Co at the grain boundary of a Σ3 (112)[1-10] symmetric tilt bicrystal of fcc Rh, 1.41 solute atoms/nm² | RPBE (remark: the same calculation in r2SCAN missed its lab check) | segregation energy from its most stable site in bulk Rh (negative if bound) (most stable site): -0.11 eV
Ni hopping along the Rh/TiN coincidence interface (Rh(111) ∥ TiN(111), Ti-terminated), domain-matched at 16:13 surface unit cells, 13.9° twist, TiN carrying strains of -0.4% and -0.4% | RPBE (remark: the same calculation in r2SCAN missed its lab check; an idealized interface; metastable, as the host can rebuild around the defect) | segregation energy from its most stable site in bulk Rh (negative if bound): -0.14 eV